{"formula": "amorphous Si3N4 film surface with NH2 and NH site densities of 4.3 and 4.3 nm⁻², respectively", "case": "reaction Ru(PhEt)(Et-chd) → Ru(PhEt)* + Et-chd (Ru(PhEt)(Et-chd) = (1-ethyl-1,4-cyclohexadiene)(ethylbenzene)ruthenium) at a full inhibitor layer of acetic acid (bound by AcOH + NH2* → C2H3O2* + NH3; 4.3 per nm²), in-plane cell area 1.16 nm², pressure of the gas 10 Pa", "xc": "transition-state theory on r2SCAN+rVV10", "remark": "not checked against measurements; a spectator ligand has slipped on or left its metal; crowded by its periodic images; from a constrained structure, not a true saddle; its edge-sharing tetrahedra may be unusually reactive; one patch of a glass that a learned potential made; the products lie above the transition state; the separated products may be too high; the slab has a lower form; with estimated vibrations", "log10 of the net rate per site in s⁻¹, ignoring competing reactions (150 °C)": -22.0, "log10 of the net rate per site in s⁻¹, ignoring competing reactions (250 °C)": -17.6, "log10 of the net rate per site in s⁻¹, ignoring competing reactions (350 °C)": -14.6}
{"formula": "amorphous SiO2 surface bearing 4.1 OH groups per nm²", "case": "reaction C4H11O3Si* + H* → Si(nBu)(OH)3 at a full inhibitor layer of butyltrihydroxysilane (bound by Si(nBu)(OH)3 + H* → SiC4H11O2* + H2O; 2.8 per nm²), in-plane cell area 1.45 nm²", "xc": "transition-state theory on rev-vdW-DF2//r2SCAN+rVV10", "remark": "r2SCAN+rVV10 missed its lab check on layers' densities and losses; a higher saddle may lie on the way; one patch of a glass that a learned potential made; the saddle covers only part of the step; the slab has a lower form", "log10 of the net rate per site in s⁻¹, ignoring competing reactions (150 °C)": -10.7, "log10 of the net rate per site in s⁻¹, ignoring competing reactions (250 °C)": -4.7, "log10 of the net rate per site in s⁻¹, ignoring competing reactions (350 °C)": -0.6, "log10 of the net rate per site in s⁻¹, ignoring competing reactions (450 °C)": 2.1}